Calculated properties

When Si substituting for In (next to 1 As and 3 Sb) in In3Ga2AsSb4 [P1] (1 in 9) is calculated with r2SCAN (remark: doubtful), the substitution energy is 1.42 eV.

When Cl substituting for O (ClO) in CaOF [C2/m, no. 12] (1/8 substitution) is calculated with PBEsol, the substitution energy is 1.93 eV.

We ran PBEsol on Hf substituting for vanadium (Hf$_{V}$) (site 2 of 4) in V$_8$Nb$_3$Zr [P3m1, no. 156] (1/24 substitution) and found that its substitution energy is 0.80 eV.

When Ga substituting for Al (GaAl) in AlCuCr [P4/nmm, no. 129] (1/8 substitution) is calculated with r2SCAN+SOC, the substitution energy is 0.38 eV.